First-principles data

Q: What does PBEsol+DMFT give for cubic IrRuTiMg [#216] (+2% equibiaxial strain in (111))?
A: The largest lasting moment of a d shell in the paramagnet is 0.080 μB, the largest instantaneous moment of a d shell is 1.545 μB and the mass enhancement of the quasiparticles is 1.101.

Q: What does PBEsol+DMFT give for monoclinic InCoSi [#11]?
A: The largest lasting moment of a d shell in the paramagnet is 0.102 μB, the largest instantaneous moment of a d shell is 1.328 μB and the mass enhancement of the quasiparticles is 1.219.

Task: estimate the PBEsol+DMFT result for hexagonal Ti4GeC2Sb [#187].
Answer: largest lasting moment of a d shell in the paramagnet 0.095 μB, largest instantaneous moment of a d shell 1.583 μB and mass enhancement of the quasiparticles 1.111

Q: What does PBEsol+DMFT give for monoclinic Ru2CaS4O2 [#5]?
A: The largest lasting moment of a d shell in the paramagnet is 0.294 μB, the largest instantaneous moment of a d shell is 1.597 μB and the mass enhancement of the quasiparticles is 1.224.

Q: What does PBEsol+DMFT give for hexagonal Pd5Co [#189] (+0.75% equibiaxial strain in (10-10))?
A: The largest lasting moment of a d shell in the paramagnet is 1.942 μB and the largest instantaneous moment of a d shell is 2.058 μB.

Task: estimate the PBEsol+DMFT result for tetragonal FeNb5 [#123].
Answer: largest lasting moment of a d shell in the paramagnet 0.638 μB, largest instantaneous moment of a d shell 1.936 μB and mass enhancement of the quasiparticles 1.335

Task: estimate the PBEsol+DMFT result for trigonal V2Nb2CN3 [#156].
Answer: largest lasting moment of a d shell in the paramagnet 0.228 μB, largest instantaneous moment of a d shell 1.725 μB and mass enhancement of the quasiparticles 1.208

Q: What does PBEsol+DMFT give for CuS [P63mc]?
A: The largest lasting moment of a d shell in the paramagnet is 0.034 μB, the largest instantaneous moment of a d shell is 0.557 μB and the mass enhancement of the quasiparticles is 1.041.